First-principles data

hexagonal CsCdBr$_{3}$ / r2SCAN meta-GGA / CBM effective mass 0.33 mₑ
LiNbO$_{3}$ (Pna2$_{1}$, orthorhombic), +2.4% biaxial strain parallel to (001), zero out-of-plane strain / DFT (PBEsol) / CBM effective mass 0.74 mₑ
CaSnF$_{6}$ (R$\bar{3}$, rhombohedral) / revPBE / CBM effective mass 0.93 mₑ
Ga$_{4}$Te$_{2}$SeS (P3m1, trigonal) / DFT-LDA / CBM effective mass 0.15 mₑ
otavite (CdCO$_{3}$) (R$\bar{3}$c, rhombohedral) / r2SCAN+rVV10 / CBM effective mass 0.55 mₑ
LaBiAl$_{2}$O$_{6}$ (P4$_{2}$/mcm, tetragonal), under biaxial strain of -3% in the (001) plane / r2SCAN+D3(BJ) / CBM effective mass 0.42 mₑ
Li2BiAsF12 (P-1), +1% uniaxial strain along [001] / DFT (PBE) / CBM effective mass 2.02 mₑ
MgZnGaAl$_{3}$O$_{8}$ (R3m, rhombohedral), under biaxial strain of -1.6% in the (0001) plane / DFT (PBEsol) / CBM effective mass 0.34 mₑ
Cs$_{2}$TiCl$_{6}$ (Fm$\bar{3}$m, cubic), at p = 2 GPa / TPSS / CBM effective mass 2.46 mₑ
K$_{2}$TaVO$_{6}$ (Amm2, orthorhombic), under biaxial strain of -1.5% in the (001) plane / DFT (PBEsol) / CBM effective mass 0.73 mₑ
BiAsSe2Te (R3m) / PBE+D3(BJ) / CBM effective mass 0.12 mₑ
WMoS$_{3}$Se (P3m1, trigonal), under biaxial strain of +1.2% in the (0001) plane / PBE+D3(BJ) / CBM effective mass 0.58 mₑ
MoW$_{3}$S$_{2}$Se$_{6}$, sheet, biaxial strain ε$_{∥}$ = -1% / GFN1-xTB (tight binding) / CBM effective mass 0.84 mₑ
HfSi2O6 (C2) / r2SCAN meta-GGA / CBM effective mass 0.53 mₑ
Y$_{3}$In$_{2}$GaN$_{6}$ (P4mm, tetragonal) / BLYP / CBM effective mass 0.10 mₑ
YInAlGaO$_{6}$ (R3, rhombohedral), under biaxial strain of +1% in the (0001) plane / DFT (PBEsol) / CBM effective mass 0.32 mₑ